Calculated properties

Calculations on Rb$_{2}$Mg$_{2}$SeS$_{2}$ (space group C2/m, No. 12) with r2SCAN+rVV10 yield a Mg quadrupolar coupling magnitude of 3.46 MHz, a highest-frequency Mg NQR line of 0.975 MHz, a Se-site V$_{zz}$ of 12.7 ×10²¹ V/m², an electric field gradient asymmetry η at the selenium nucleus of 0.81, a S-site V$_{zz}$ of -1.94 ×10²¹ V/m² and an electric field gradient asymmetry η at the sulfur nucleus of 0.81.
With r2SCAN shifted to the HSE06 gap, we obtain for double perovskite Ba$_{2}$YbNbO$_{6}$ a lowest photon energy with direct absorption coefficient α$_{dir}$ ≥ 10 μm⁻¹ of 4.60 eV, an α at 589 nm (direct transitions only) of 0.00 per μm and a maximum theoretical PV efficiency for a 0.5-micrometer-thick absorber (direct absorption only) of 0.0 %.